| formula | symmetry | method | polycrystalline transverse sound velocity [km/s] | Debye temperature ΘD from the average sound velocity [K] |
|---|---|---|---|---|
| Nb6Co2BiSb | Pm, #6 | DFT (r2SCAN) | 2.594 | 328.7 |
| BaSr2Ag3O6 | C2/m, #12 | DFT (r2SCAN) | 2.810 | 374.1 |
| Mo3RuGe4 | R3, #146 | PET-OMAD-S (machine-learned potential) | 3.203 | 432.6 |
| ordered Rb0.5Na0.5Mg0.25Cd0.75Bi | Fmm2, #42 | PET-MAD-S 1.6 (machine-learned potential) | 1.357 | 139.0 |